| Crystal | System | Method | Average number of bonds anchoring the adsorbate to the surface [per molecule] | Average O–Ir bond length (molecule–surface) [Å] | Molecule–substrate bond length d(C–Ir) [Å] |
|---|---|---|---|---|---|
| clean iridium (111) surface | ordered monolayer of C6H6O (R-OH → RO* + ½ H2, R = phenyl), 2-molecule cell, 4.49 molecules/nm² | rev-vdW-DF2 | 1.5 | 2.06 | 2.25 |